First-principles data

Ca-Ag-La-Ga compound CaAgLaGa (F4̄3m, #216) | r²SCAN | density 5.670 g/cm³ | mean distance to the nearest neighbour 3.237 Å | lattice constant a 7.475 Å | mean distance from the Ag site to its 8 nearest neighbours 3.237 Å
titanium tantalum antimonide Ti₂TaSb (P4/mmm, #123) | GGA-PBEsol | volume 18 Å³/atom
tungsten arsenide WAs (P4/nmm, #129) | GGA-PBEsol | elastic constant C13 123.0 GPa | elastic constant C33 281.9 GPa | elastic constant C44 82.38 GPa | Poisson's ratio (Hill average) 0.270 | longitudinal speed of sound in a polycrystal 5.035 km/s | transverse speed of sound in a polycrystal 2.828 km/s
cadmium zinc aluminum oxide CdZnAl₄O₈ (R3m, #160) | SevenNet-l3i5 (machine-learned potential) | formation energy -2.4 eV/atom
ordered As₂Se₁.₅Te₁.₅ (Cm, #8), -3% biaxial strain in the (100) plane, other dimensions held | HSE06+D3(BJ) | calculated smallest direct gap 0.728 eV
GaB₃N₃P (R3m, #160) | GFN1-xTB (tight binding) | volume 9 Å³/atom
AuLaO2 (P63/mmc) | GGA-PBEsol | formation energy -1.7 eV/atom
LiGaSSe (I2₁2₁2₁, #24), -2% biaxial strain in the (010) plane | HSE | lowest optical phonon at the zone centre (negative if imaginary) 91.41 cm⁻¹